reduced-density amorphous InGaZnO₄ (ρ = 5.24 g cm⁻³), 11 O atoms (those within 4 Å of the defect) at an O vacancy (charge +2; the missing O was bonded to 2 In and 2 Zn; nearest metals Zn at 2.3 Å, In at 2.5 Å, Zn at 3.1 Å, Ga at 3.3 Å and In at 3.3 Å) by DFT (r2SCAN) (remark: not checked against measurements; a learned potential made the glass; without the cell's charged background, about 0.2 eV higher per unit of positive charge) => initial-state ⟨EB(defect) − EB(no defect)⟩ for the O 1s level of the same atoms 0.07 eV